Simulation summary

formula; symmetry; theory; bulk modulus [GPa]
zirconium nickel silicide (Zr3Ni4Si2); P-62m; PET-OMat-S (machine-learned potential); 158
Pb6S2SeTe3; C2/m; PET-MAD-S 1.6 (machine-learned potential); 45